PtSSe, nanosheet, biaxially strained in plane by +1.6% by GFN1-xTB (tight binding) => strain energy 4.367 meV atom⁻¹, average in-plane stress (tensile positive) 1.113 N/m